First-principles data

compound	space group	case	method	remark	result	observed
Mg2HfZrRh4	P4/mmm	-	HSE06	-	near-Fermi-level density of states (DOS, window half-width ≈ 0.4 eV) 0.193 states/eV per atom	-
Sn2Si5	C2/m, No. 12	(0 0 1) face, 9.2 Å film, hydrogen-capped	r2SCAN+rVV10	-	electron affinity (EA) 3.95 eV	-
Al2InSc3N6	P-3m1, No. 164	Al(Sc)^{×} defect (site 2 of 2), 48-atom cell, from the pure elements	PBEsol	-	defect formation energy 1.88 eV	-
MoO3-II	P21/m	Ru substituting for Mo, 1 in 8	r2SCAN+rVV10	-	cell length a 3.896 Å; unit-cell parameter b 3.700 Å; unit-cell parameter c 7.027 Å; average nearest-neighbor distance at the 4-coordinate dopant site 1.847 Å; per-atom volume change ΔV/V0 -0.445 %	-
chalcopyrite AgGaS2	I-42d	-	HSE06	-	calculated max. energy gap near EF 2.223 eV; calculated energy separation between the highest filled and lowest empty states 2.223 eV	band gap = 2.6 eV
Pt2Rh	I41/amd, No. 141	(0 0 1) face, 17.4 Å film	PBEsol	-	E_surf 2.57 J m-2	-
KYIn2Cl6	R3	Zr substituting for Y, 1 in 4	LDA	-	net spin magnetisation per cell 0.997 μ_B; largest on-site spin moment 0.611 μ_B	-
CdZn2BeSeTe3	Cm, No. 8	-	PBEsol	doubtful	static k value 10.8	-
Nb2ScB4	Immm, No. 71	-	PBEsol	-	near-Fermi-level density of states (DOS, window half-width ≈ 0.2 eV) 0.237 states/eV per atom	-
Fe2NiGa	F-43m	neutral Fe vacancy (next to 4 Fe and 4 Ni), 32-atom cell	r2SCAN	-	near-Fermi-level density of states (DOS, window half-width ≈ 0.4 eV) 0.529 states/eV per atom; spin polarization near the Fermi level -31.75 %; net spin magnetisation per cell 41.97 μ_B; largest on-site spin moment 2.911 μ_B	-
Nb6VPd	I4/mmm	Pt substituting for Pd, 1 in 4	N12	doubtful: it includes the strain energy of another functional's geometry	substitutional energy -0.97 eV	-
Zr3TiC2Sn2	P3m1	-	vdW-DF3-opt1	-	near-Fermi-level density of states (DOS, window half-width ≈ 0.4 eV) 0.437 states/eV per atom	-